crystal  space group  method  result
Mn1 Pt1 Ti2  #123  r2SCAN  C_abs/V of a small sphere in water (400–700 nm) 19 μm²/μm³; C_abs/V of a small sphere in water (700–1350 nm) 5.0 μm²/μm³
Mg2UO2(PO4)2  C2/m  HSE06  theoretical E_gap 3.8 eV